Computed values

| Crystal | Space group | Case | Theory | Remark | Result |
|---|---|---|---|---|---|
| PtPdZn4 | C2/m | (100) surface, 8.1 Å film | HSE | - | workfunction 3.75 eV |
| Cs2TeO3 | P3 | substitutional antimony impurity at the tellurium site, site fraction 1/6 | HSE | - | calculated max. energy gap near EF 2.624 eV; calculated ε(lowest unoccupied) − ε(highest occupied) 1.998 eV; net spin magnetic moment per cell 1 Bohr magnetons; maximum local spin moment 0.237 Bohr magnetons |
| B2NP (100) | Pmn2_1 | film thickness 7.2 Å | r²SCAN | - | surface energy 0.18 J m⁻² |
| Sc5Co2In4 | Pbam | (100) surface, 11.2 Å film | r2SCAN+rVV10 | - | workfunction 3.67 eV |
| ordered InP0.5As0.5 | R3m | substitutional sulfur impurity at the phosphorus site (site 1 of 4), site fraction 1/12 | HSE | - | calculated max. energy gap near EF 0.359 eV; calculated ε(lowest unoccupied) − ε(highest occupied) 0.000 eV |
| NbPtAu (001) | Cmcm | film thickness 6.9 Å | SevenNet-l3i5 (machine-learned potential) | - | surface energy 1.29 J m⁻² |
| HfTi7C2N2 | Pmm2 | neutral missing titanium atom (site 2 of 5), cell size N_atoms = 36 | HSE | - | N(E) within ~0.4 eV of EF 0.437 states/eV per atom |
| Ca3PdAl3Ge2 (10-10) | P-62m | film thickness 12.0 Å | HSE | - | N(E) within ~0.2 eV of EF 0.445 states/eV per atom |
| VTa3NbC5 | R3m | neutral missing tantalum atom (site 2 of 3), cell size N_atoms = 40 | r2SCAN+D3(BJ)-ATM+SOC | - | N(E) within ~0.4 eV of EF 0.317 states/eV per atom |
| MgPt2Ga | P4/mmm | neutral missing platinum atom, 32-atom simulation cell, with respect to the elemental phases | HSE | doubtful: it includes the strain energy of another functional's geometry | E_f 2.13 eV |
| MgCd3STe3 (11-20) | R3m | film thickness 6.7 Å | HSE | - | surface energy 0.28 J m⁻² |
| Zn4SSe2Te (11-20) | R3m | film thickness 10.0 Å | r2SCAN+D3(BJ) | - | CBM depth below vacuum 3.48 eV |
| Au5CuSn6 | P-31m | - | MACE-MPA-0 (machine-learned potential) | - | lowest Γ-point phonon frequency excluding acoustic modes (imaginary reported as negative) 36.15 cm^-1 |
| Ba2LaRh (100) | P4/nmm | film thickness 10.2 Å | r2SCAN+rVV10 | - | workfunction 2.45 eV |
| YRhPdZn | F-43m | (110) surface, 4.5 Å film | HLE17 | - | workfunction 3.56 eV |
| AgC6F5 | Cmcm | substitutional boron impurity at the carbon site (site 1 of 4), 4.17% B doping | DFT-LDA | doubtful: the moment doesn't fit the electron count, so bands are partly filled on this k-mesh | calculated max. energy gap near EF 2.163 eV; calculated ε(lowest unoccupied) − ε(highest occupied) 0.000 eV |